Calculated properties

Task: estimate the optB88-vdW//rev-vdW-DF2 result for C2H5 adsorbed on Al-terminated θ-CuAl2(001) precovered with 4.1 C2H5 per nm² (1.46 nm² cell) (remark: the same calculation in rev-vdW-DF2 missed its lab check on clean surfaces; the surface itself rearranges).
Answer: reaction energy of formation from gaseous CH4 and gaseous H2 0.79 eV and coverage-induced change in adsorption energy from the clean surface (positive if weaker) 0.01 eV